Computed values

bare Rh(111), surface Rh atom (bonded to H and 9 Rh, and to Si of the adsorbate; 0.1 Å above the adsorbate-free surface's top heavy atom) beside reacted SiH2I2 (split into SiH (on Rh), H (on Rh) and 2 × I (on Rh)), coverage 1.01 per nm² / RPBE ΔSCF on r2SCAN+rVV10 geometries (remark: its lab check passed, but had no case like this; other products may be lower) / Rh 3d5/2 core-level binding energy relative to EF (calibrated against one experimental peak): 307.05 eV / Rh 3d5/2 relative binding energy (substrate line set to zero): -0.17 eV
clean (110) surface of tungsten, reaction [S]* + TaCl5 → Cl* + [S]TaCl4* at a full inhibitor layer of butanethiol (bound by BuSH → C4H9* + S* + ½ H2; 2.7 per nm²), surface cell area 1.48 nm², p = 10 Pa / transition-state theory on r2SCAN+rVV10 (remark: not checked against measurements; an unconfirmed saddle; with estimated vibrations) / log10 of the attempt frequency for reaction from the adsorbed state in s⁻¹ at 400 °C: 12.1 / log10 of the rate constant from the adsorbed state in s⁻¹ at 400 °C: 3.4
gas-phase dissociative electron attachment e⁻ + SiMe(NH2) → Si(NH2)⁻ + CH3 / r2SCAN-D4//ωB97X-D3(BJ) (remark: not checked against measurements; a ground state's spin is unsure) / thermodynamic threshold energy at 0 K: 2.69 eV
double tellurium vacancy on adjacent sites of one atomic plane in suspended monolayer 2H-MoTe2 / dielectric-dependent range-separated hybrid r2SCAN (remark: the defect holds the carrier little better than the perfect sheet does; such values missed their lab check) / charge-state transition level (−1/−2) referenced to the VBM: 1.69 eV / charge-state transition level (−1/−2) under the CBM: 0.21 eV / CTL (-1/-2) w.r.t. vacuum: -3.71 eV
gas-phase bond fission of SF3Cl yielding SF3 + Cl / ωB97M-V//ωB97X-D3(BJ) (remark: not checked against measurements) / bond dissociation energy D_0: 2.40 eV
As2Cu4Sr (No. 166), at the r2SCAN equilibrium geometry / r2SCAN+SOC + Boltzmann transport with a constant mean free path (remark: not checked against measurements) / transverse orbital magnetoresistance ratio averaged over three axes for field times mean free path of 100 T nm: 0.93 % / transverse orbital magnetoresistance ratio averaged over three axes for field times mean free path of 1000 T nm: 39 % / longitudinal orbital MR ratio [ρ(B) − ρ(0)]/ρ(0) at Bℓ = 100 T nm, three-axis mean: 0.50 % / longitudinal orbital MR ratio [ρ(B) − ρ(0)]/ρ(0) at Bℓ = 1000 T nm, three-axis mean: 19 %
wurtzite AlN with B on 8.33% of the cation sites and Lu on 8.33% of the cation sites, stress-free, one quasi-random Al40B4Lu4N48 cell, uniform polarization reversal through the layered hexagonal structure / r2SCAN+rVV10 (remark: not checked against measurements) / transition-state energy for polarization switching, relative to the initial polar state: 261.9 meV per formula unit / energy difference between the reversed and initial states at fixed dopant positions: -10.8 meV per formula unit / spontaneous polarization Ps (half the switched charge along c): 132.5 μC/cm²
the reaction MeCpH* → (MeCp)* + H* on Ir(111), MeCpH: 1-methylcyclopentadiene / rev-vdW-DF2 (remark: this method missed its lab check) / transition-state energy relative to the adsorbed reactant: 0.58 eV / saddle-point energy with respect to the gaseous reactant: -1.93 eV